DFT results

PBEsol gives the band of the antisymmetric N-C stretch of CH3 bonded to N (mixed with the rock of CH3 bonded to N; the higher in wavenumber of 2 such; 2 modes per cell) at the reacting site after the step O-Mo(NMe2)3* → O-MoH(NMe2)2* + MeN=CH2 (earlier: Mo(NMe2)4 binds at O-H and loses NMe2 as HNMe2) on hydroxylated α-cristobalite SiO$_2$(101) (single silanols, 4.9 OH/nm²) (cell area 1.6 nm²) (remark: not checked against measurements; the product may have lower forms) an infrared intensity (per cell, field normal to the surface) of 12 km/mol. rev-vdW-DF2 predicts that the band of the Si-H stretch of SiH bonded to three Si (3 modes per cell) beside the reacting site before the step SiHCl3(g) → SiCl3* + H* (at two bonded surface atoms (bare Si and bare Si)) on Si(110) covered with hydrogen except at the reacting site (cell area 1.3 nm²) (remark: not checked against measurements) has an infrared intensity (per cell, field normal to the surface) of 30 km/mol. PBEsol gives the band of the rock of CH3 bonded to C (mixed with the Mo-N stretch of N bonded to C and Mo; the highest in wavenumber of 4 such; one mode per cell) at the reacting site after the step N-H* + Mo(NtBu)2(NMe2)2 → N-Mo(NtBu)2(NMe2)* + HNMe2 on β-Si$_3$N$_4$(0001) with 6.0 NH$_2$/nm² and 6.0 NH/nm² (cell area 1.5 nm²) (remark: not checked against measurements; the product may have lower forms; rough, from few k-points) an infrared intensity (per cell, summed over both in-plane directions) of 8.9 km/mol. PBEsol predicts that the band of the Hf-N stretch of NH bonded to three Hf (mixed with the antisymmetric Hf-O stretch of O bonded to three Hf; skeletal bend at Hf bonded to N and five O; the lower in wavenumber of 2 such; one mode per cell) at the reacting site after the step N-H* + HfCl4 → N-HfCl3* + HCl on aminated monoclinic HfO$_2$(001) with 3.8 bridging NH$_2$ and 3.8 bridging OH per nm² (cell area 1.1 nm²) (remark: not checked against measurements; the product may have lower forms; less sure, as it couples to atoms that were held; rough, from few k-points) has an infrared intensity (per cell, summed over both in-plane directions) of 390 km/mol. r²SCAN+rVV10 predicts that the band of the Si-O stretch of O bonded to Ga and Si (one mode per cell) at the reacting site after the step O-SiH2(NEt2)* + H2O → O-SiH2(OH)* + HNEt2 (earlier: SiH2(NEt2)2 binds at O-H and loses NEt2 as HNEt2) on a-InGaZnO$_4$ terminated by OH at an areal density of 6.9 nm⁻² (cell area 1.2 nm²) (remark: not checked against measurements; one small patch, and a learned potential made the glass; the product may have lower forms) has an infrared intensity (per cell, field normal to the surface) of 4.7 km/mol. r²SCAN+rVV10 predicts that the band of the rock of CH3 bonded to Al (mixed with the rock of CH3 bonded to Al and Ru; the lower in wavenumber of 2 such; one mode per cell) at the reacting site after the step AlMe3 → AlMe2* + Me* on Ru(0001), with a quarter layer of O in hcp hollows (2×2) (1.0 nm² cell) (remark: not checked against measurements; the product may have lower forms) has an infrared intensity (per cell, field normal to the surface) of 6.6 km/mol. PBEsol gives the band of the rock of CH3 bonded to Mo and Si (mixed with the rock of CH3 bonded to Si; the highest in wavenumber of 3 such; one mode per cell) at the reacting site before the step Cl* + SiMe3* → SiMe3Cl (earlier: SiMe3Cl dissociates at its bond to Cl) on bare Mo(110) (1.1 nm² cell) (remark: not checked against measurements) an infrared intensity (per cell, field normal to the surface) of 26 km/mol.